Simulation summary

formula, case, functional, remark, d_min(H_molecule–C_inhibitor) [Å], height of the precursor Ru atom above the topmost heavy atom of the undisturbed layer [Å], total Bader charge of the adsorbed molecule [e]
bare Cu(100) surface, "bis(ethylcyclopentadienyl)ruthenium adsorbed on a full inhibitor layer of aniline (bound by aniline → C6H6N* + ½ H2; 3.9 per nm²), 1.01 nm² supercell", r²SCAN+rVV10, crowded by its periodic images, 2.62, 1.9, -0.01
bare Ru(10-10), "bis(ethylcyclopentadienyl)ruthenium adsorbed on a full inhibitor layer of aniline (bound by aniline → C6H6N* + ½ H2; 3.3 per nm²), 0.92 nm² cell", r²SCAN+rVV10, crowded by its periodic images; r2SCAN+rVV10's magnetism here may be an artefact, 2.43, 1.6, -0.02